First-principles data

The (11-20) surface of Ti2InN [R3m] (4.6 Å film) was studied in r2SCAN+SOC (remark: doubtful: it includes the strain energy of another functional's geometry), where its specific surface energy equals 1.85 J/m2.

Within r2SCAN+SOC, the (11-20) surface of ScCuSe2 [P3m1] (3.9 Å film) (remark: doubtful: it includes the strain energy of another functional's geometry) is found to have a specific surface energy of 0.44 J/m2.